Formula  Case  Method  Remark  Result
bare Mo(110)  1,2,4-triazole adsorbed, 1.12 nm² cell, gas at 10 Pa  transition-state theory on optB88-vdW//r2SCAN+rVV10  not checked against measurements  log10 of the fractional coverage of physisorbed or chemisorbed intact molecules in equilibrium with the gas at 250 °C, not counting reactions 0.0
amorphous Al₂O₃ surface with an OH density of 7.2 nm⁻²  MoCl5 adsorbed on a full inhibitor layer of acetylacetone (enol) (bound by Hacac + OH* → C5H7O2* + H2O; 3.6 per nm²), in-plane cell area 1.11 nm², pressure of the gas 10 Pa  transition-state theory on optB88-vdW//r2SCAN+rVV10  not checked against measurements; one patch of a glass that a learned potential made; the adsorbed precursor is ionized, so this holds only at about one per cell; the slab has a lower form; with estimated vibrations  log10 of the fractional coverage of physisorbed or chemisorbed intact molecules in equilibrium with the gas at 400 °C, not counting reactions -5.6
methylated a-SiO₂ (SiOCH model) with 2.8 Si-CH₃ and 1.4 OH per nm²  hydridodimethylaluminium adsorbed, in-plane cell area 1.45 nm², pressure of the gas 10 Pa  transition-state theory on r2SCAN+rVV10  not checked against measurements; one patch of a glass that a learned potential made; the slab may have a lower form  log10 of the fractional coverage of physisorbed or chemisorbed intact molecules in equilibrium with the gas at 250 °C, not counting reactions -3.4
bare TiN(100)  bis(ethylcyclopentadienyl)ruthenium adsorbed on a full inhibitor layer of acetylacetone (enol) (bound by Hacac → C5H7O2* + ½ H2; 3.4 per nm²), less one molecule per cell,, 1.78 nm² cell, gas at 10 Pa  transition-state theory on rev-vdW-DF2//r2SCAN+rVV10  not checked against measurements; its electronic state is in doubt; with estimated vibrations  log10 of the fractional coverage of physisorbed or chemisorbed intact molecules in equilibrium with the gas at 250 °C, not counting reactions -10.0
clean (0001) surface of ruthenium  trichloro(cyclopentadienyl)hafnium adsorbed on a full inhibitor layer of (dimethylamino)trimethylsilane (bound by SiMe3(NMe2) → SiC5H14N* + ½ H2; 1.9 per nm²), less one molecule per cell,, in-plane cell area 1.57 nm², pressure of the gas 10 Pa  transition-state theory on r2SCAN+rVV10  not checked against measurements; with estimated vibrations  log10 of the fractional coverage of physisorbed or chemisorbed intact molecules in equilibrium with the gas at 250 °C, not counting reactions 0.0
clean (111) surface of copper  tetrakis(dimethylamido)hafnium adsorbed on a full inhibitor layer of pyridine (bound by pyridine → C5H4N* + ½ H2; 4.7 per nm²), in-plane cell area 1.48 nm², pressure of the gas 10 Pa  transition-state theory on optB88-vdW//r2SCAN+rVV10  not checked against measurements; with estimated vibrations  log10 of the fractional coverage of physisorbed or chemisorbed intact molecules in equilibrium with the gas at 250 °C, not counting reactions -8.2
a-Si₃N₄ with an areal density of 4.3 per nm² for NH₂ and 4.3 per nm² for NH  tricarbonyl(trimethylenemethane)ruthenium adsorbed on a full inhibitor layer of butylamine (bound by BuNH2 → C4H11N*; 1.7 per nm²), less one molecule per cell,, in-plane cell area 1.16 nm², pressure of the gas 10 Pa  transition-state theory on HSE06-D3(BJ)//r2SCAN+rVV10  not checked against measurements; one patch of a glass that a learned potential made; the slab has a lower form; with estimated vibrations  log10 of the fractional coverage of physisorbed or chemisorbed intact molecules in equilibrium with the gas at 250 °C, not counting reactions -6.6
clean (110) surface of tungsten  MoCl5 adsorbed on a full inhibitor layer of benzaldehyde (bound by benzaldehyde → C7H5O* + ½ H2; 2.0 per nm²), in-plane cell area 1.48 nm², pressure of the gas 10 Pa  transition-state theory on optB88-vdW//r2SCAN+rVV10  not checked against measurements; with estimated vibrations  log10 of the fractional coverage of physisorbed or chemisorbed intact molecules in equilibrium with the gas at 400 °C, not counting reactions -0.9
amorphous HfO₂ surface with an OH density of 6.7 nm⁻²  bis(ethylcyclopentadienyl)ruthenium adsorbed on a full inhibitor layer of ethanol (bound by EtOH + OH* → C2H5O* + H2O; 5.9 per nm²), in-plane cell area 1.19 nm², pressure of the gas 10 Pa  transition-state theory on ωB97M-V//r2SCAN+rVV10  not checked against measurements; one patch of a glass that a learned potential made; with estimated vibrations  log10 of the fractional coverage of physisorbed or chemisorbed intact molecules in equilibrium with the gas at 250 °C, not counting reactions -6.4